Calculated properties

* the reaction CO2* → CO* + O* on Si-terminated tetragonal MoSi2(112) precovered with 9.7 CO per nm², 1.24 nm² cell: rev-vdW-DF2 (remark: the layer has a lower arrangement that the search missed; the surface itself rearranges; the layer rearranges into a higher form than its reference, and a lower one may exist; may include a further rebuilding of the surface) C-O bond length in the transition state (breaking bond) 1.78 angstrom, ν_imag of the transition state (magnitude, slab frozen) 226 cm⁻¹, net Bader charge of the adsorbate at the transition state -1.55 e
* reaction CO* → C* + O* on Ni-terminated δ-Ni2Si(100) (axes b < a < c) precovered with 5.7 CO per nm², slab area 1.05 × 10⁻¹⁴ cm² per cell: rev-vdW-DF2 C-O bond length in the transition state (breaking bond) 1.98 angstrom, ν_imag of the transition state (magnitude, slab frozen) 246 cm⁻¹, net Bader charge of the adsorbate at the transition state -2.11 e, ZPE correction to Ea,fwd -0.05 eV